Task: estimate the r2SCAN meta-GGA result for a (201)-oriented BaPtAuSn2 surface [P4/nmm].
Answer: E_surf 0.79 J m⁻²

Task: estimate the r2SCAN meta-GGA result for a (11-2)-oriented HfTi5C4 surface [C2/m].
Answer: E_surf 1.87 J m⁻²

Q: What does r2SCAN+rVV10 give for a (001)-oriented Cu2HgGeTe3S surface [Cm]?
A: The E_surf is 0.46 J m⁻².

Q: What does r2SCAN meta-GGA give for the (11-22) surface of CaAcAl [P63/mmc]?
A: The E_surf is 0.91 J m⁻².